RuO4 adsorbed on hydroxylated monoclinic HfO2(-111), with 2.3 terminal OH, 2.3 bridging OH and 2.3 H2O per nm², coverage 0.76 per nm², intact | rev-vdW-DF2//r2SCAN+rVV10 (remark: not checked against measurements; a bond of the surface opens) | adsorbate binding energy E_b (more negative = stronger binding): -0.63 eV
SiMe3Cl adsorbed on α-cristobalite SiO2(101) with 4.9 Si-CH3 per nm², coverage 0.61 per nm², intact | ωB97M-V//r2SCAN+rVV10 (remark: not checked against measurements) | adsorbate binding energy E_b (more negative = stronger binding): -0.36 eV
Si3H8 adsorbed on the Br-precovered Si-terminated C54-TiSi2(111) surface (8.8 Br/nm²), 1.36 nm² cell | optB88-vdW//rev-vdW-DF2 (remark: the same calculation in rev-vdW-DF2 missed its lab check on clean surfaces; the surface itself rearranges; the layer rearranges into a lower form than its reference; it may split as it lands; the search may have missed a lower arrangement of the layer; may include a further rebuilding of the surface; the layer is metastable) | adsorption energy ΔE_ads (exothermic negative): -0.44 eV
Si(OEt)4 adsorbed on Si(111), with one CH3 on each top Si atom, coverage 0.87 per nm², intact | ωB97M-V//r2SCAN+rVV10 (remark: not checked against measurements) | adsorbate binding energy E_b (more negative = stronger binding): -0.68 eV
RuCp2 adsorbed on Mo(110), with half a layer of O in threefold hollows (2×1), coverage 0.89 per nm², intact | r2SCAN+rVV10 (remark: not checked against measurements) | adsorbate binding energy E_b (more negative = stronger binding): -0.82 eV
HCl adsorbed on bare amorphous Al2O3, coverage 0.90 per nm², intact | ωB97M-V//r2SCAN+rVV10 (remark: not checked against measurements; one small patch, and a learned potential made the glass; at best metastable, as a reacted form is lower in r2SCAN+rVV10) | adsorbate binding energy E_b (more negative = stronger binding): -0.60 eV
SiMe3F adsorbed on bare Cu(111), coverage 1.14 per nm², intact | r2SCAN+rVV10 (remark: this method missed its lab check) | adsorbate binding energy E_b (more negative = stronger binding): -0.48 eV
Sn(NMe2)4 adsorbed on amorphous Si3N4 with 4.3 NH2 and 4.3 NH per nm², coverage 0.86 per nm², intact | ωB97M-V//r2SCAN+rVV10 (remark: not checked against measurements; partly dissociated, with a bond stretched by over 18%; one small patch, and a learned potential made the glass; the surface is metastable, as it has a lower form; a bond of the surface opens) | adsorbate binding energy E_b (more negative = stronger binding): -1.60 eV
SiH2(NMe2)2 adsorbed on bare Ru(0001), coverage 0.99 per nm², intact | r2SCAN+rVV10 (remark: this method missed its lab check; at best metastable, as a reacted form is lower in r2SCAN+rVV10) | adsorbate binding energy E_b (more negative = stronger binding): -1.18 eV